Simulation summary

crystal; symmetry; system; functional; remark; result
Sc3PtAl3Ge2; P-62m; -; r2SCAN; -; "ρ (I ∥ a) at 300 K 52 micro-ohm cm; c-axis resistivity at 300 K 85 micro-ohm cm"
Sr3MgGeN4; Pnna; -; r2SCAN; -; "rms vibrational amplitude of strontium along a single axis at T = 0 K 0.041 Å; rms vibrational amplitude of magnesium along a single axis at T = 0 K 0.050 Å; rms vibrational amplitude of germanium along a single axis at T = 0 K 0.035 Å; rms vibrational amplitude of nitrogen along a single axis at T = 0 K 0.059 Å"
Ca2NF; Fd-3m; -; r2SCAN; -; "⟨ε_static⟩ 20.0; average polar optical phonon (POP) energy 52 meV; average phonon energy ⟨ħω⟩ 32 meV"
K3LiP2O7; C2221; -; r2SCAN; -; "elastic modulus c44 22.8 GPa; elastic modulus c55 24.6 GPa; elastic modulus c66 27.2 GPa"
MgFeCrO4; P4122; at 300 K; r2SCAN+U; -; "κL ∥ a (within one 100 nm grain) 14 W m⁻¹ K⁻¹; lattice thermal conductivity along the b axis within a single 100 nm grain 14 W m⁻¹ K⁻¹; lattice contribution to the thermal conductivity along c within one grain of size 100 nm 14 W m⁻¹ K⁻¹"
CuIn4SnS8; R3m; at 300 K; r2SCAN; "metallic, and in good metals electrons carry most of the heat; the lattice part leaves out scattering by electrons, so may be too high"; "lattice thermal conductivity 2.2 W m⁻¹ K⁻¹; isotope-pure lattice thermal conductivity (LTC) 2.2 W m⁻¹ K⁻¹; lattice thermal conductivity of a polycrystal with 100 nm grains 1.4 W m⁻¹ K⁻¹; lattice thermal diffusivity 1.3 mm²/s; heat capacity at constant volume (Cv) 1.72 MJ/(m³ K); heat-capacity-weighted mean anharmonic linewidth relative to frequency (%) 3.8"
BiSb3Te6; Cm; -; r2SCAN + spin-orbit coupling; The undoped crystal's own electrons and holes change the coefficient by 10 μV/K or more up to 10¹⁸ per cm³ at 300 K, up to 10¹⁹ at 600 K and up to 10²⁰ at 900 K, and the second set's often at heavier doping and lower temperature too. Those values hang on the gap, and on giving electrons and holes the same relaxation time. r2SCAN usually makes a gap too narrow. HSE06 gives these bands a gap of 0.12 eV; "thermoelectric power of the undoped crystal along its lowest-resistivity direction at 300 K 11 μV K⁻¹; thermoelectric power of the undoped crystal along its lowest-resistivity direction at 600 K 15 μV K⁻¹; thermoelectric power of the undoped crystal along its lowest-resistivity direction at 900 K 9 μV K⁻¹; thermopower S at 300 K (undoped, direction of second-highest electrical conductivity) 39 μV K⁻¹; thermopower S at 600 K (undoped, direction of second-highest electrical conductivity) 25 μV K⁻¹; thermopower S at 900 K (undoped, direction of second-highest electrical conductivity) 11 μV K⁻¹"
magnesium hexafluorosilicate (MgSiF6); R-3; mobile electrons; r2SCAN + spin-orbit coupling; -; "maximum power factor divided by relaxation time at 300 K 3.2 ×10¹⁰ W/(m K² s); maximum power factor divided by relaxation time at 600 K 8.8 ×10¹⁰ W/(m K² s); maximum power factor divided by relaxation time at 900 K 16 ×10¹⁰ W/(m K² s)"
Cu2InAlTe4; I-42m; mobile electrons; HSE06 + spin-orbit coupling; -; "Seebeck coefficient at 900 K and a carrier concentration of 1e+18 cm⁻³ -529 μV K⁻¹; Seebeck coefficient at 900 K and a carrier concentration of 1e+19 cm⁻³ -341 μV K⁻¹; Seebeck coefficient at 900 K and a carrier concentration of 1e+20 cm⁻³ -167 μV K⁻¹; Seebeck coefficient at 900 K and a carrier concentration of 1e+21 cm⁻³ -69 μV K⁻¹"
CeCrS3; Pnma; at 600 K; r2SCAN; -; "median free path ℓ of the phonons that carry heat 13 nm; median group velocity of heat-carrying phonons 2.6 km s⁻¹; median heat-carrier lifetime 4.4 ps"
half-Heusler TiRhBi; -; -; r2SCAN; -; "electronic contribution to the dielectric constant 19.9; ε_ionic 9.13; refractive index 4.46; refractive index anisotropy (Δn) 0.000; below-gap reflectance 0.401; αel 12.5 Å³ per formula unit"
gallium oxychloride (GaOCl); Pmmn; at 600 K; r2SCAN+rVV10; -; "cubic anharmonic force as a percentage of the harmonic force at classical thermal displacements 21; percentage of the inverse lifetime of heat-carrying phonons due to four-phonon collisions 18; percentage of lattice thermal conductivity from wave-like tunnelling 7"
SnW2O8; P2/c; -; r2SCAN; -; "frequency of the strongest IR mode 770 cm⁻¹; band strength A of the most intense IR absorption 1511 km/mol; total intensity of the IR-active modes 10735 km/mol; largest ωLO among the polar modes 977 cm⁻¹"
wurtzite-derived magnesium germanium nitride; -; N 1s level, reference: TiN, in space group 225; r2SCAN; -; "core-electron binding energy (CEBE) measured from the VB top 395.18 eV; core-electron binding energy shift (ΔCEBE) -1.99 eV; initial-state shift -3.14 eV; final-state part of the XPS binding energy shift 1.16 eV"
C5H6BiCl4N; Cc; -; r2SCAN; signs depend on the cell's orientation; "second-harmonic generation coefficient d33 1.17 pm/V; second-harmonic generation coefficient d32 -0.98 pm/V; second-harmonic generation coefficient d13 0.53 pm/V; second-harmonic generation coefficient d12 0.22 pm/V; second-harmonic generation coefficient d31 0.07 pm/V; second-harmonic generation coefficient d11 0.02 pm/V"
Ag2AlSbTe4; I-4; -; r2SCAN and r2SCAN+rVV10; -; "electronic contribution to the dielectric constant 10.9; ε_ionic 9.93; refractive index 3.31; refractive index anisotropy (Δn) 0.042; below-gap reflectance 0.287; αel 49.0 Å³ per formula unit"